{"formula": "amorphous In-Zn oxide (In:Zn = 1:3)", "case": "Zn atom (bonded to 4 O; to 5 O without the defect; 3.72 Å from the defect) at an O vacancy (charge +2; the missing O was bonded to 2 In and 2 Zn; nearest metals In at 2.2 Å, Zn at 2.5 Å, Zn at 2.5 Å, In at 2.7 Å and In at 3.2 Å)", "xc": "r2SCAN", "remark": "such values missed their lab check; a learned potential made the glass", "electric quadrupole interaction constant C_Q(⁶⁷Zn) [MHz]": -13.0, "EFG asymmetry parameter η": 0.34}
{"formula": "α-AlF3(01-12) with one added AlF3 unit", "case": "reaction AlI2* + F* → AlFI2(g) at the added Al atom (originally bonded to 5 F), 1.92 nm² cell", "xc": "r2SCAN+rVV10", "remark": "not checked against measurements; a state may be metastable", "etch product desorption energy [eV]": 3.02}
{"formula": "amorphous ternary oxide containing indium and gallium in a mole ratio of 3 to 1", "case": "In atom (bonded to 5 O at 2.06 to 2.22 Å), pristine, quenched model 3", "xc": "HSE06 on r2SCAN geometries", "remark": "such values missed their lab check, which had only other elements; a learned potential made the glass", "¹¹⁵In nuclear quadrupole coupling constant (C_Q) [MHz]": 196}
{"formula": "bcc Mo(110) / 4 atomic planes of Mo2N (fcc metal with ordered N in half of its octahedral holes)(001) / bcc Mo(110) junction", "case": "stacking sequence from the bottom, 8:3:8 surface-cell match, coherency strain at most 3.2%, relative azimuthal rotation of close-packed rows between neighbours 8° then 8°", "xc": "r2SCAN", "remark": "an idealized interface; a layer is distorted or partly rebuilt; a lower structure may exist", "interlayer spacing between the lower Mo and the Mo2N [angstrom]": 2.28, "minimum Mo-N distance at the interface between the lower Mo and the Mo2N [angstrom]": 2.07, "shortest Mo-Mo distance (between the lower Mo and the Mo2N) [Å]": 2.46}
{"formula": "α-Al2O3(0001) slab with a fluorinated surface holding 10.2 F per nm²", "case": "reaction Al(OCH3)* + F* + Si(CH3)3(OCH3)(g) → Al(OCH3)2* + SiF(CH3)3(g) at a top Al atom (originally bonded to 3 F and 3 O), on a reconstructed surface, cell area 1.37 nm²", "xc": "HSE06-D3(BJ)//r2SCAN+rVV10", "remark": "not checked against measurements; the starting site has a lower form; the surface has many rebuilt forms, and lower ones may exist", "reaction energy for uptake of the ligand [eV]": -0.72}
{"formula": "gas-phase ligand exchange Si(CH3)3(N(CH3)2) + AlCl3 → SiCl(CH3)3 + Al(N(CH3)2)Cl2", "xc": "PBE0-D3(BJ)//ωB97X-D3(BJ)", "remark": "not checked against measurements; the saddle lies below the separated products", "ΔH‡(298 K) relative to separated reactants on the singlet surface [kJ mol⁻¹]": -17.2}
{"formula": "θ-TaN", "sg": "P-6m2, no. 187", "case": "Pt incorporated on the Ta sublattice", "xc": "RPBE", "remark": "not checked against measurements", "P_min, lowest principal value of the elastic dipole tensor Pij (P > 0 for expansion) [eV]": 1.1, "middle principal value of the elastic dipole tensor Pij (positive = expands the crystal) [eV]": 6.6, "largest eigenvalue of the defect force-dipole tensor (positive when the defect expands the lattice) [eV]": 6.6}
{"formula": "silicon (100) surface in the 2×1 reconstruction with one hydrogen atom at each end of every dimer", "case": "etch step (*Si)SiBr3 → *SiBr + SiBr2(g) (SiBr2 leaving; once the site has reacted with 2 HBr), simulation cell of 1.18 nm²", "xc": "rev-vdW-DF2//r2SCAN+rVV10", "remark": "r2SCAN+rVV10 missed its lab check on desorption; may include the relief of strain in an etched pit", "reaction energy to separated products [eV]": 1.52, "desorption energy E_des of the volatile product [eV]": 0.43}
{"formula": "SiHCl2 on the Si-terminated tetragonal MoSi2(112) surface at an initial N coverage of 9.7 atoms/nm²", "case": "in-plane cell area 1.24 nm²", "xc": "optB88-vdW//rev-vdW-DF2", "remark": "the same calculation in rev-vdW-DF2 missed its lab check on clean surfaces; the surface itself rearranges; the layer has a lower arrangement that the search missed; may include a further rebuilding of the surface", "formation energy relative to HCl(g), SiH4(g) and H2(g) [eV]": -2.90}
{"formula": "H-covered Ge(001)-2×1", "case": "reaction SiH2Cl2(g) + H* → SiHCl2* + H2(g) (exchange with a surface group; the two bonds swap partners) at a surface Ge atom, 2.56 nm² cell", "xc": "transition-state theory on ωB97M-V//r2SCAN+rVV10", "remark": "not checked against measurements; a lower path may exist", "log10 of the rate in s⁻¹ per unoccupied site for gas-phase reactant at 1 Torr crossing the barrier at 300 °C": -17.4, "log10 of the rate in s⁻¹ per unoccupied site for gas-phase reactant at 1 Torr crossing the barrier at 400 °C": -14.5, "log10 of the rate in s⁻¹ per unoccupied site for gas-phase reactant at 1 Torr crossing the barrier at 500 °C": -12.3, "log10 k (s⁻¹) for barrier crossing from the adsorbed state, 300 °C": -9.2, "log10 k (s⁻¹) for barrier crossing from the adsorbed state, 400 °C": -6.0, "log10 k (s⁻¹) for barrier crossing from the adsorbed state, 500 °C": -3.6}
{"formula": "layer of adsorbed SiH3 on silicon-terminated TiSi2 (111) with the C54 structure (Strukturbericht)", "case": "in-plane cell area 1.36 nm²", "xc": "RPBE//rev-vdW-DF2", "remark": "not checked against measurements; lies above a mixture of thinner and denser layers in rev-vdW-DF2", "mean energy of formation per adsorbate from SiH4(g) and H2(g) at 5.9 per nm² [eV]": 0.22}
{"formula": "amorphous Ga2O3 (a-Ga2O3)", "case": "O atom (bonded to 3 Ga; 2.42 Å from the defect) at an O vacancy holding one H (charge -1; as H on metal; the missing O was bonded to 3 Ga; nearest metals Ga at 1.3 Å, Ga at 1.6 Å, Ga at 2.6 Å, Ga at 3.5 Å and Ga at 3.5 Å)", "xc": "HSE06 on r2SCAN geometries", "remark": "such values missed their lab check; a learned potential made the glass; metals trap two of the electrons, and in HSE06 such forms are almost never as stable as charge +1", "¹⁷O quadrupolar coupling constant C_Q [MHz]": 6.18}
{"formula": "tetragonal (P42/nmc) HfO2 with Gd on 12.5% of the cation sites and Nb on 12.5% of the cation sites", "case": "stress-free, one quasi-random Hf24Gd4Nb4O64 cell", "xc": "PBEsol", "remark": "not checked against measurements; the tetragonal cell is distorted, and is tetragonal only on average", "ε∞ (mean)": 5.28}
{"formula": "beta-Si3N4 (0001) surface, 6.0 NH2/nm² + 6.0 NH/nm²", "case": "reaction N-H* + MoCl5 → N-MoCl4* + HCl (first ligand exchange), A = 1.50 nm² per surface cell", "xc": "rev-vdW-DF2//r2SCAN+rVV10", "remark": "not checked against measurements; other bonds change too", "reaction energy from separated reactants to separated products [eV]": -1.60}
{"formula": "gaseous BMe3(OH2)", "case": "name: aquatrimethylboron", "xc": "binary-encounter-Bethe (BEB) theory on Hartree-Fock orbitals with an ωB97M-V threshold", "remark": "not checked against measurements", "total electron impact ionisation cross-section at 12 eV [Å²]": 0.494, "total electron impact ionisation cross-section at 15 eV [Å²]": 1.62, "total electron impact ionisation cross-section at 20 eV [Å²]": 4.69, "total electron impact ionisation cross-section at 30 eV [Å²]": 9.18, "total electron impact ionisation cross-section at 50 eV [Å²]": 12.9, "total electron impact ionisation cross-section at 70 eV [Å²]": 13.7}
{"formula": "amorphous InGaZnO4 (a-InGaZnO4)", "case": "O atom (bonded to 3 In and 1 Zn; 3.44 Å from the defect) at an O vacancy holding one H (charge +1; as H on metal; the missing O was bonded to 1 In, 1 Ga and 1 Zn; nearest metals Ga at 2.0 Å, Zn at 2.0 Å, In at 2.5 Å, Zn at 3.2 Å and In at 3.4 Å)", "xc": "HSE06 on r2SCAN geometries", "remark": "such values missed their lab check; a learned potential made the glass", "¹⁷O quadrupolar coupling constant C_Q [MHz]": 4.52}
{"formula": "isolated system of one neutral helium atom and one neutral cobalt atom", "case": "lowest state found, head-on (180° c.m. scattering), c.m. energies", "xc": "scalar-relativistic PBE0", "remark": "not checked against measurements", "minimum internuclear distance at a collision energy of 1 eV [angstrom]": 1.541, "minimum internuclear distance at a collision energy of 3 eV [angstrom]": 1.223, "minimum internuclear distance at a collision energy of 10 eV [angstrom]": 0.967, "minimum internuclear distance at a collision energy of 30 eV [angstrom]": 0.754, "minimum internuclear distance at a collision energy of 100 eV [angstrom]": 0.529, "minimum internuclear distance at a collision energy of 300 eV [angstrom]": 0.3622}
{"formula": "densified amorphous SiO2 network", "case": "one NH3 molecule, at the top of the barrier for crossing a ring of 10 Si and 10 O at one periodic cell's bottleneck, centred 1.52 Å from the nearest atom of the undisturbed structure, closest gas–glass contact H–O 1.79 Å", "xc": "r2SCAN+rVV10", "remark": "the glass is a bond-switching model; one of the path's saddles is unconfirmed, so the barrier may be too low; a lower path may be missing", "net molecular charge (Bader) [e]": 0.04, "maximum bond length in the molecule [angstrom]": 1.024, "maximum atomic displacement of the glass [angstrom]": 0.90, "E_strain (glass) [eV]": 2.63}
{"formula": "C interstitial at the coincidence-site interface between Si-terminated CoSi2(111) and Ta-terminated WC-type TaN(0001)", "case": "area per solute 0.86 nm², supercell with 7:12 surface cells, rotation angle 10.9°, in-plane strains in TaN of -2.2% and -2.2%", "xc": "PBEsol", "remark": "the same calculation in r2SCAN missed its lab check; an idealized interface, with no sites tried inside the TaN; the conductor would break within itself first", "change in Griffith work of interfacial separation per solute atom (Rice-Wang, negative if embrittling), solute on the CoSi2 fracture surface [eV]": 1.17}
{"formula": "0.25 ML O(hcp)/Ru(0001)-(2×2)", "case": "I atom (bonded to Ti) of intact adsorbed TiI4, at a coverage of 0.99/nm²", "xc": "RPBE ΔSCF on r2SCAN+rVV10 geometries", "remark": "not checked against measurements; partly dissociated, with a bond stretched by over 18%; at best metastable, as a reacted form is lower; a bond of the surface opens", "core-level I 3d5/2 binding-energy shift (relative to I bonded to Ti in gaseous titanium tetraiodide, after adding the adsorbate-free surface's work function) [eV]": -2.18}
{"formula": "hydrogenated amorphous carbon (a-C:H, 36 at.% H, C96H54 cell)", "case": "one Ar atom, most stable site in a single supercell, center 2.64 Å from the nearest unperturbed host atom, shortest guest–host distance d(Ar–H) = 2.68 Å, static", "xc": "r2SCAN+rVV10", "remark": "the glass is a bond-switching model", "ω_harm of the guest (highest mode, fixed host) [1/cm]": 100, "2nd highest harmonic eigenfrequency of the guest with the glass immobilised [1/cm]": 70, "3rd highest harmonic frequency of the guest (host atoms fixed) [1/cm]": 20}
{"formula": "the gas-phase dissociation SiH2(nPr) → SiH2 + nPr", "xc": "CCSD(T)//ωB97X-D3(BJ)", "remark": "not checked against measurements", "D_0 [eV]": 2.60}
{"formula": "O vacancy near the interface in HfO2/SiO2/Si(001)", "case": "0.5 Å into the amorphous SiO2 from interface 2, the first interface of SiO2 with HfO2, at a site bonded to 2 Hf + 1 Si", "xc": "HSE06", "remark": "one site in one model; one charge is only metastable; the defect moves or rebonds away from this site; a nearby site is lower; a lower state of another sort isn't counted; this method missed its lab check", "thermodynamic transition level ε(+2/+1) relative to the Si valence band maximum [eV]": 1.63, "(+2/+1) charge transition level below the CBM of Si [eV]": -0.51, "ε(+2/+1) − E_VBM, a-SiO2 [eV]": 5.17, "(+2/+1) charge transition level below the CBM of amorphous SiO2 [eV]": 2.30, "ε(+2/+1) − E_VBM, a-HfO2 [eV]": 4.83, "(+2/+1) charge transition level below the CBM of amorphous HfO2 [eV]": 0.72}
{"formula": "Cu2O(100) with 5.6 bridging OH per nm² (a model of copper's native oxide)", "case": "tricarbonyl(trimethylenemethane)ruthenium adsorbed on a full inhibitor layer of (dimethylamino)trimethylsilane (bound by SiMe3(NMe2) + H* → SiC3H9* + C2H7N; 2.8 per nm²), 1.43 nm² cell", "xc": "rev-vdW-DF2//r2SCAN+rVV10", "remark": "not checked against measurements", "energy of molecular adsorption, with negative values meaning bound [eV]": -0.28}
{"formula": "EtSH adsorbed on GaN(0001), with NH2 on three in four of the top Ga atoms and NH3 on the rest", "case": "adsorbed without dissociation, 0.95/nm²", "xc": "ωB97M-V//r2SCAN+rVV10", "remark": "not checked against measurements; the slab has an unscreened polarization field", "adsorption energy, defined as E(adsorbate/surface) − E(surface) − E(free adsorbate) [eV]": -0.40}
{"formula": "OSG network (SiCOH) of composition Si32C16O48H32 whose bridging units are 25% CH2", "case": "reaction Si-C + NH3 → Si-NH2 + H-C of one molecule with one Si-C bond, one bond picked for low TS energy, initial length 1.86 Å, attacked Si coordination: 2 O + 2 C, leaving C coordination: 2 H + 2 Si (105°, 106°, 126° to the bond), values for the product", "xc": "r2SCAN+rVV10", "remark": "the glass is a bond-switching model", "Si···C separation of the attacked centre and the leaving atom [angstrom]": 3.47, "interatomic distance from the attacked Si center to the N of the reacting molecule [angstrom]": 1.71, "distance of the transferred hydrogen atom from the molecule's nitrogen atom [angstrom]": 2.56, "C···H distance (leaving atom to transferred atom) [angstrom]": 1.09}
{"formula": "polar o-Hf0.5Zr0.5O2 with 3.12% of the cations replaced by Mg and 1.56% of the O sites left vacant as compensation", "case": "uniform switching through the tetragonal structure, (001) film, ε_biax = -3%, one quasirandom Zr16Hf15MgO63 cell", "xc": "PBEsol", "remark": "not checked against measurements", "polarisation switching barrier [meV per formula unit]": 48.4, "energy offset of the reversed-polarization state from the starting state, without dopant migration [meV per formula unit]": 13.1, "Psp (half the switching charge along c) [μC/cm2]": 58.8}
{"formula": "BuNH2 adsorbed on bare Co(0001)", "case": "adsorbed without dissociation, 1.19/nm²", "xc": "r2SCAN+rVV10", "closest bonding distance of adsorbate N to surface Co [angstrom]": 2.10, "largest Δr(C–N) upon adsorption [angstrom]": 0.023, "largest Δd(C-C) on adsorption [angstrom]": -0.012}
{"formula": "gaseous SiF(OMe)", "case": "name: fluoro(methoxo)silicon", "xc": "ωB97X-D3(BJ)", "zero-point energy [eV]": 1.232, "ω_min (harmonic) [1/cm]": 85, "max. harmonic vib. freq. [1/cm]": 3152}
{"formula": "electron-impact ion-pair formation from gas-phase CFCl2Br giving CFClBr⁺ and Cl⁻", "xc": "B2GP-PLYP-D3(BJ)//ωB97X-D3(BJ)", "remark": "not checked against measurements", "thermochemical threshold at 0 K [eV]": 7.64}
{"formula": "wet-etch step in which aqueous HF2⁻ and NH4⁺ together break the W-O bond of the WO3 model WO2(OH)-OWO2OH", "case": "3 additional explicit water molecules, 1 M preassociated etchant, incoming ligand binds to the metal first", "xc": "PBE0-D3(BJ)/SMD//B3LYP-D4", "remark": "this method missed its lab check; the metal has fewer neighbors than in many solids, so may react far more easily than its film; the metal may hold too few waters; ωB97M-V's barriers on metals are below measured ones; forms with a further bridge, which can be much lower, were left out", "Gibbs energy of activation at 25 °C taken as the largest increase from the reactants or any preceding minimum [kJ mol⁻¹]": 47.3, "log10 of the pseudo-first-order Eyring rate constant per bond in s⁻¹ at 25 °C and 1 mol/L preassociated etchant": 4.5}
{"formula": "hydrogen interstitial defect in a-In-Ga-O, In/Ga = 2/1", "case": "180-atom supercell, sample 1, EF at the CBM, referenced to ½H2", "xc": "r2SCAN", "remark": "a learned potential made the glass; not checked against measurements", "defect formation energy at the lowest-energy site, q = +1 [eV]": -1.53, "most-stable-site formation energy (charge -1, only hydridic H counted at -1) [eV]": 1.24, "minimum E_form over sites (q = -1, hydroxyl next to 2 trapped electrons) [eV]": 0.40}